Crystal; Symmetry; Method; Result
Rb2K2HgAs2; R-3m; r2SCAN+rVV10 shifted to the HSE06 gap; "n_o(589 nm) 2.51; c-axis refractive index at 589 nm 3.70"
Zr2RuPd; P4/mmm; r²SCAN; V/N 17.9 Å^3/atom
EuRh3C; Pm-3m; r²SCAN; "volume dependence of the magnetic moment, ∂ln m/∂ln V 0.07; K 192 GPa"
Na2TeCl5; Cmcm; r2SCAN+rVV10; "unscreened plasma energy of the conduction electrons 2.64 eV; lowest principal unscreened plasma frequency 0.07 eV; position of the lowest plasmon resonance 2.79 eV; onset of interband transitions 8.60 eV; transparency bandwidth above the plasmon resonance 5.81 eV; solar-weighted absorptance of an optically thick sample 64 %"
Tl3O4; Fd-3m; r²SCAN; electronic density of states at the Fermi level N(E_F) 0.25 per eV per atom
La2RuIr3As4; P-4m2; r²SCAN; "5d orbital population per Ir atom (occupied states) 7.9; occupied Ir 5d band center relative to the Fermi level -3.30 eV; 4s orbital population per As atom (occupied states) 1.5; occupied As 4s band center relative to the Fermi level -12.23 eV; 4p orbital population per As atom (occupied states) 3.4; occupied As 4p band center relative to the Fermi level -4.77 eV"
La3Cu3Bi4; I-43d; r2SCAN+rVV10; "mean net atomic charge of La from Bader analysis 1.48 e; mean net atomic charge of Cu from Bader analysis -0.41 e; mean net atomic charge of Bi from Bader analysis -0.80 e"
CmVO3; Pnma; r2SCAN+U; "distance between the nearest vanadium and oxygen atoms 1.99 angstrom; minimum Cm–O interatomic distance 2.33 angstrom"
Ti5NbPt2; P-4m2; r²SCAN; "Ti 3d partial density of states at the Fermi level per eV per Ti atom 0.71; Nb 4d partial density of states at the Fermi level per eV per Nb atom 0.71; Pt 5d partial density of states at the Fermi level per eV per Pt atom 0.19"
Sr3Mn2N4; Pnna; r²SCAN; "convex hull distance ΔE_hull 9 meV/atom; cohesive energy 4.28 eV per atom; mass density 5.08 g/cm^3"
CaCu3MnRu3O12; R-3; r2SCAN+U; "Cu magnetic moment 0.57 μB; Mn magnetic moment 3.55 μB; Ru magnetic moment -1.13 μB"
C10H16O2; P2_1; r2SCAN+rVV10; "electron effective mass along the b axis 8.5 m₀; effective electron mass at 9° to the a direction 9.6 m₀; effective electron mass at 9° to the ab-plane normal 14 m₀"